Simulation summary

| crystal | symmetry | functional | result |
|---|---|---|---|
| Pt2B | Fddd | DFT-r2SCAN | unscreened Drude ħω_p 5.66 eV; localized surface plasmon resonance quality factor −ε1/ε2 at 633 nm 0.34; opaque-surface solar absorptance α_sol 37 %; fraction of daylight transmitted by a 10-nm-thick film 26 %; mean imaginary dielectric constant ε₂ due to interband transitions at wavelengths of 800 to 2500 nm 38 |
| MnNi6Ge | P4/mmm | DFT-r2SCAN | unscreened Drude ħω_p 4.64 eV; localized surface plasmon resonance quality factor −ε1/ε2 at 633 nm 0.24; opaque-surface solar absorptance α_sol 36 %; fraction of daylight transmitted by a 10-nm-thick film 18 %; mean imaginary dielectric constant ε₂ due to interband transitions at wavelengths of 800 to 2500 nm 39 |
| CaPt4Bi12 | Im-3 | r²SCAN+rVV10 | unscreened Drude ħω_p 3.57 eV; lowest plasmon excitation energy 13.18 eV; localized surface plasmon resonance quality factor −ε1/ε2 at 633 nm 0.29; opaque-surface solar absorptance α_sol 36 %; fraction of daylight transmitted by a 10-nm-thick film 20 %; mean imaginary dielectric constant ε₂ due to interband transitions at wavelengths of 800 to 2500 nm 47 |
| Ti3TaS8 | R-3m | r²SCAN+rVV10 | unscreened Drude ħω_p 2.67 eV; minimum unscreened ħω_p over polarizations 1.33 eV; lowest plasmon excitation energy 0.69 eV; extent of the optically clear region above the plasmon energy 0.00 eV; opaque-surface solar absorptance α_sol 64 %; fraction of daylight transmitted by a 10-nm-thick film 42 % |
| BaPt2Zn3 | C2/m | DFT-r2SCAN | unscreened Drude ħω_p 3.65 eV; minimum unscreened ħω_p over polarizations 2.17 eV; lowest plasmon excitation energy 11.20 eV; localized surface plasmon resonance quality factor −ε1/ε2 at 633 nm 0.57; opaque-surface solar absorptance α_sol 37 %; fraction of daylight transmitted by a 10-nm-thick film 33 % |
| Y3RhPd2 | P4/mmm | DFT-r2SCAN | unscreened Drude ħω_p 5.67 eV; lowest plasmon excitation energy 11.17 eV; localized surface plasmon resonance quality factor −ε1/ε2 at 633 nm 0.58; opaque-surface solar absorptance α_sol 39 %; fraction of daylight transmitted by a 10-nm-thick film 45 %; hyperbolic window width 0.00 eV |
| Pt5InBi | P4/mmm | DFT-r2SCAN | unscreened Drude ħω_p 3.31 eV; minimum unscreened ħω_p over polarizations 3.17 eV; lowest plasmon excitation energy 21.35 eV; localized surface plasmon resonance quality factor −ε1/ε2 at 633 nm 0.30; opaque-surface solar absorptance α_sol 34 %; fraction of daylight transmitted by a 10-nm-thick film 16 % |
| SrPt2Al9 | I4_1/amd | DFT-r2SCAN | unscreened Drude ħω_p 3.49 eV; minimum unscreened ħω_p over polarizations 2.25 eV; lowest plasmon excitation energy 15.94 eV; localized surface plasmon resonance quality factor −ε1/ε2 at 633 nm 0.32; opaque-surface solar absorptance α_sol 33 %; fraction of daylight transmitted by a 10-nm-thick film 16 % |
| LaMgAg2 | Amm2 | DFT-r2SCAN | unscreened Drude ħω_p 4.17 eV; minimum unscreened ħω_p over polarizations 2.85 eV; lowest plasmon excitation energy 10.08 eV; localized surface plasmon resonance quality factor −ε1/ε2 at 633 nm 0.70; opaque-surface solar absorptance α_sol 35 %; fraction of daylight transmitted by a 10-nm-thick film 35 % |
| Y4PtSn8 | Pmm2 | DFT-r2SCAN | unscreened Drude ħω_p 3.79 eV; minimum unscreened ħω_p over polarizations 2.17 eV; lowest plasmon excitation energy 13.66 eV; opaque-surface solar absorptance α_sol 41 %; fraction of daylight transmitted by a 10-nm-thick film 22 %; hyperbolic window width 0.00 eV |
| LaY2Ag | P4/mmm | DFT-r2SCAN | unscreened Drude ħω_p 3.27 eV; minimum unscreened ħω_p over polarizations 2.50 eV; lowest plasmon excitation energy 11.13 eV; localized surface plasmon resonance quality factor −ε1/ε2 at 633 nm 0.32; opaque-surface solar absorptance α_sol 39 %; fraction of daylight transmitted by a 10-nm-thick film 28 % |
| Sr2Au3Al4Si | P-4m2 | DFT-r2SCAN | unscreened Drude ħω_p 4.96 eV; minimum unscreened ħω_p over polarizations 3.11 eV; lowest plasmon excitation energy 12.61 eV; localized surface plasmon resonance quality factor −ε1/ε2 at 633 nm 0.47; opaque-surface solar absorptance α_sol 35 %; fraction of daylight transmitted by a 10-nm-thick film 31 % |